tetragonal ScRhPtSn (I-4m2, no. 119) | OFR2 | DOS within ~0.2 eV of EF 0.361 states/eV per atom | average electron speed at the Fermi level 3.141 10⁵ m/s
B2 IrAl, +1.5% biaxial strain in the (110) plane | GGA-PBEsol | DOS within ~0.2 eV of EF 0.311 states/eV per atom | elastic strain energy 7.813 meV/atom | ⟨σ∥⟩ (tension positive) 5.992 GPa
cubic ZnS, +3% uniaxial strain along [110], other dimensions held | r²SCAN | elastic strain energy 6.921 meV/atom | uniaxial stress (tension positive) 3.876 GPa
trigonal NiNbTe (P3m1, no. 156) | PBEsol+DMFT | max. long-lived d moment (PM state) 0.262 μB | largest instantaneous d-electron local moment 1.803 μB | quasiparticle mass enhancement 1.225
Ta3MoO6 (R3), on the lattice of V3MoO6 | GGA-PBEsol (remark: without LO-TO splitting) | top zone-centre optical mode 830 cm⁻¹
tetragonal Sc2FeRu (P4/mmm, no. 123) | MACE-MPA-0 (machine-learned potential) | mean atomic volume 16.2 Å³/atom
rhombohedral Ga5N4As (R3m, no. 160) | HSE | DOS within ~0.2 eV of EF 0.042 states/eV per atom
rhombohedral Sc2SeS (R3m, no. 160) | HSE | mean atomic volume 18.8 Å³/atom
monoclinic InSeF (C2/m, no. 12) | SG4 (remark: doubtful: it includes the strain energy of another functional's geometry) | formation energy per atom -1.32 eV atom⁻¹
trigonal AlAsSiSe (P3m1, no. 156) | rSCAN (remark: doubtful: it includes the strain energy of another functional's geometry) | formation energy per atom -0.49 eV atom⁻¹
cubic Ba2GaTaO6 (Fm-3m, no. 225) | r²SCAN | lattice constant a 8.071 Å | ρ 7.850 g cm⁻³ | mean nearest-neighbour (NN) spacing 2.176 Å
tetragonal VPd (P4/mmm, no. 123) | DFT-LDA | formation energy per atom -0.23 eV atom⁻¹
tetragonal ZnTiGa2 (P4/mmm, no. 123) | r²SCAN | min. optical phonon freq. at Γ (imag. as negative) 152.4 cm⁻¹
orthorhombic Pd2Co5NiGe4 (Fmm2, no. 42) | r²SCAN (remark: doubtful) | formation energy per atom -0.09 eV atom⁻¹
LaHS2 (P21/m), -2% uniaxial strain along [100] | HSE | maximum first-shell H–neighbour separation r_max 1.341 Å | mean transverse normal strain 0.744 %
monoclinic RbCdIrBr4Cl2 (C2, no. 5), +3.6% biaxial strain in the (100) plane | MACE-MPA-0+D3(BJ) (machine-learned potential) | mean atomic volume 33.4 Å³/atom